Task: estimate the LDA result for Zr$_4$PdHg [P4/mmm, no. 123].
Answer: atomic volume 19.9 Å³ per atom

Task: estimate the PBEsol result for TaZr3CN3 [Pmm2] (on the lattice of HfZr3CN3).
Answer: λ$_e$-ph 0.998 and electron MFP at room temperature 3.632 nm